Simulation summary

- GaSe (space group #187), Sb substitutional on Se, Wyckoff 2i, x = 2/3, y = 1/3, z = 0.15: HSE06 (0/1−) charge transition level above the VBM 0.27 eV, (0/1−) charge transition level below the CBM 1.58 eV
- CaAlSiN₃ (space group #4), (101̄)-oriented surface, N termination above Si, from the bulk band edges: HSE06 IP 4.71 eV
- C₂H₇NaO₄S₂ (space group #33): r²SCAN+rVV10 E_exf per unit area 20.4 meV Å⁻², layer exfoliation energy (ΔE_exf) 19 meV/atom, monolayer IP 6.14 eV, 1L electron affinity 1.30 eV, layer height h from lowest to highest nucleus 12.89 Å
- ferroelectric orthorhombic HfO₂, Zr substitutional on Hf next to a Sr substitutional on Hf: r2SCAN (remark: the host may rearrange around Sr_Hf–Zr_Hf(+2); the host may rearrange around Sr_Hf(+2)) E_bind for (Sr_Hf–Zr_Hf)²⁺ formed from Sr_Hf²⁺ + Zr_Hf⁰ (> 0 is attractive) 0.01 eV
- 3R-MoSe2 (space group R3m), Mo on Se's site, site 3a at 0 0 0.42: r²SCAN+rVV10 with HSE06 band edges 300 K emission peak width (FWHM) for capture of a CBM electron by the 0 charge state 0.18 eV
- InGa₇N₈ (space group #8), Tm substitutional on In, μ_i fixed by the host's decomposition phases: r²SCAN with HSE06 band edges formation energy in the 0 charge state with the Fermi level at the valence band maximum 1.08 eV
- CoC4N6 (space group Pnnm), (110) surface, ending in N over 2 C, from the bulk band edges: HSE06 CBM depth below vacuum 3.76 eV
- CdZn₃Se₄ (space group #115), (100)-oriented surface, Zn₂Se₂ termination above CdZnSe₂, from the bulk band edges: r²SCAN+rVV10 CBM depth below vacuum 4.42 eV